Calculated properties

formula; symmetry; system; measured; theory; remark; result
tetragonal ordered Mg0.25Cd0.75Te; I-42m; -; -; HSEsol; -; calculated band-gap energy 1.94 eV
ScBS3; Pnma; -; -; r2SCAN; -; calculated smallest direct band-gap energy Eg,dir 1.49 eV
hexagonal ThCoH2; P63/mmc; -; -; r2SCAN; -; "mass density 9.35 g cm⁻³; cohesive energy 4.06 eV per atom; density of states at the Fermi level 0.351 per eV per atom"
Sc5Os4Ga; Cmmm; (110) surface; -; r2SCAN; -; γ_surf 2.03 J m-2
monoclinic Bi2MgTe4; C2/m; -; -; r2SCAN+rVV10; -; "shear elastic modulus 14 GPa; E-modulus 35 GPa"
epsilon-Bi2O3; Pccn; -; -; a search for hops corrected in HSE06 (with a learned potential, which alone relaxed some or all structures); here with no correction for the supercell's size; lowest barrier to long-range interstitial Cu migration with the HSE06 hybrid functional 0.44 eV
trigonal NaLaMg4Zn12N12; P312; -; -; r2SCANh; -; calculated band-gap energy 1.49 eV
orthorhombic Y2MgPo4; Pnma; -; -; HSE06; -; calculated smallest direct band-gap energy Eg,dir 1.59 eV
rhombohedral Bi4Sb3Br21; R-3; -; -; HSE06; -; calculated band-gap energy 3.21 eV
Ta3Se7; Pmmn; no spin; -; r2SCAN+rVV10; -; cell volume per atom 22.3 Å³/atom
trigonal In3O4F; P-3; -; -; G₀W₀@r2SCAN; -; calculated QP gap at the G0W0 level 3.08 eV
orthorhombic RbCuS2; Cmcm; -; -; r2SCAN; -; net spin moment 0.00 μ_B/atom
CsZnI3; Cmc21; Te on I's site; -; the study of a defect (r2SCAN+rVV10, against HSE06's band edges); -; defect formation energy E_f (EF at midgap, most favorable chemical potentials) 1.11 eV
trigonal SrIr2P2; P3221; -; -; HSE06; -; "calculated smallest direct band-gap energy Eg,dir 0.64 eV; calculated band gap in the presence of spin-orbit coupling 0.53 eV"
triclinic SrMn3InAl7Te16; P1; -; -; HSE06; the magnetic order is undecided; "site magnetic moment (max.) 4.55 μ_B; magnetization 0.06 T; energy advantage of parallel spin alignment over the best alternative arrangement -1 meV per magnetic atom"
tetragonal ordered Cs0.5Na0.5HfTa16Bi2; P4mm; -; -; r2SCAN+rVV10; -; formation energy from the elements -0.02 eV per atom
spinel CdCr2O4; Fd-3m; (100) surface; -; RPBE; on (100), C next to Cd, O to Cr; DFT-RPBE energy of side-by-side CO2 dissociation products 1.17 eV
YCo3GeB; P6/mmm; -; -; r2SCAN; -; formation energy from the elements -0.42 eV per atom
triclinic MoAs2S; P-1; (001)-oriented surface; -; r2SCAN; -; γ_surf 0.40 J m-2
trigonal Ga2SbAsSe2; P3m1; -; -; r2SCAN; -; "mass density 4.81 g cm⁻³; energy above the lowest-energy combination of other phases 40 meV atom⁻¹; cohesive energy 3.14 eV per atom"
hexagonal NbAs; P-6m2; (10-11)-oriented surface; -; r2SCAN; -; γ_surf 1.92 J m-2
CuNiSc4S8; F-43m; -; -; r2SCAN; -; "shear elastic modulus 25 GPa; E-modulus 67 GPa"
monoclinic Ni3Sn2Si2; P21/m; -; -; r2SCAN; -; calculated band-gap energy 0.00 eV
GeNb3S6; R-3c; -; -; r2SCAN+rVV10; -; net spin moment 0.00 μ_B/atom
tetragonal CrSi; P4/nmm; -; CrSi (B20, P213): density = 5.22 g/cm³; r2SCAN; -; "mass density 5.75 g cm⁻³; energy above the lowest-energy combination of other phases 97 meV atom⁻¹; cohesive energy 4.22 eV per atom; density of states at the Fermi level 0.29 per eV per atom"
Ti6N5; C2/m; (10-1) surface; -; PBEsol; -; γ_surf 1.77 J m-2
PdPtBi2; Cmcm; -; -; r2SCAN; -; net spin moment 0.00 μ_B/atom
hexagonal Mo5N3; P63/mmc; (10-13)-oriented surface; -; r2SCAN; -; γ_surf 2.65 J m-2
tetragonal Ba4GeO; I4mm; -; -; r2SCAN; -; "mass density 4.44 g cm⁻³; cohesive energy 3.66 eV per atom; density of states at the Fermi level 0.26 per eV per atom"
Mn7Pd9; I4/mmm; (111) surface; -; RPBE; -; hydrogen adsorption energy calculated with the RPBE functional -0.33 eV
rhombohedral NiMn2TiO6; R-3; -; -; r2SCAN+U; -; B0 190 GPa
SrSnSe2; R-3m; (0001) surface; -; r2SCAN+rVV10; may be polar; γ_surf 1.67 J m-2